Computed values

1. amorphous Ga-Zn oxide (Ga:Zn = 1:5), Zn atom (neighbours O at 1.95, 1.95 and 1.98 Å; nearest metal Zn at 2.65 Å; 1.37 Å from the defect) with the most spin in its sphere at an O vacancy (charge +1; the missing O was bonded to 1 Ga and 3 Zn; nearest metals Zn at 1.4 Å, Zn at 2.1 Å, Zn at 2.2 Å, Ga at 2.3 Å and Zn at 3.4 Å): r2SCAN meta-GGA (remark: not checked against measurements; a learned potential made the glass; the isotropic part lacks core polarization; this form is never the stable one in HSE06) Fermi contact term a_iso for ⁶⁷Zn 304 MHz, smallest-magnitude ⁶⁷Zn A-tensor principal component 290 MHz, intermediate-magnitude principal component of the zinc-67 hyperfine interaction 294 MHz, principal ⁶⁷Zn HFCC (largest in magnitude) 327 MHz